[HSE06] Zn3PbS4 (space group Pm-3m, no. 221) (remark: doubtful: it includes the strain energy of another functional's geometry): E_form = -0.4 eV per atom
[PET-MAD-S 1.6 (machine-learned potential)] Cu8P (space group I4/mmm): E_form = 0.0 eV per atom
[MS-B86bl] FeZn2Ga6 (space group P-62m) (remark: doubtful: it includes the strain energy of another functional's geometry): E_form = 0.0 eV per atom
[PBEsol] ZrAu2Ga (space group Fm-3m, no. 225): E_form = -0.5 eV per atom
[PET-OMat-S (machine-learned potential)] YNbSi (space group P4/nmm, no. 129): E_form = -0.6 eV per atom
[r2SCAN+rVV10] SrPdTe (space group I41md, no. 109): E_form = -1.3 eV per atom
[r2SCAN+rVV10] Cu2MoSe4 (space group I-42m, no. 121): E_form = -0.4 eV per atom
[LDA] SrPd2Al (space group Pmmn, no. 59) (remark: doubtful: it includes the strain energy of another functional's geometry): E_form = -0.7 eV per atom
[r2SCAN+rVV10] Pb4AtI7 (space group Cm, no. 8): E_form = -1.0 eV per atom
[PBEsol] LaRu2B2 (space group Fddd, no. 70): E_form = -0.5 eV per atom
[PBEsol] Ga8NAs7 (space group R3, no. 146): E_form = -0.2 eV per atom
[SCAN] Hf2TaZr3GaBi2 (space group Amm2, no. 38): E_form = -0.4 eV per atom